Crystal & Symmetry & Method & Result \\
\hline
hexagonal Br9Cs3Mo2 & P63/mmc, hexagonal & an independent-particle absorption spectrum (r2SCAN+U+rVV10) & maximum theoretical power conversion efficiency (PCE) of a solar absorber layer 30 nm thick 0.4 % \\
rhombohedral ordered Mg0.5Hg0.5Te & R3m, rhombohedral & an independent-particle absorption spectrum (r2SCAN+rVV10, shifted to HSE06's gap) & maximum theoretical power conversion efficiency (PCE) of a solar absorber layer 30 nm thick 10.38 %; computed offset of the absorption edge above Eg 0.04 eV; birefringence (λ = 589 nm) 0.005; RI at 589 nm 3.04 \\
monoclinic CuInMnSe3 & Cm, monoclinic & an independent-particle absorption spectrum (r2SCAN+rVV10, shifted to HSE06's gap) & maximum theoretical power conversion efficiency (PCE) of a solar absorber layer 30 nm thick 10.37 %; computed offset of the absorption edge above Eg 0.13 eV; birefringence (λ = 589 nm) 0.082; RI at 589 nm 3.14 \\
triclinic Br2Cl3Mo & P-1, triclinic & an independent-particle absorption spectrum (r2SCAN+U+rVV10) & maximum theoretical power conversion efficiency (PCE) of a solar absorber layer 30 nm thick 5.5 % \\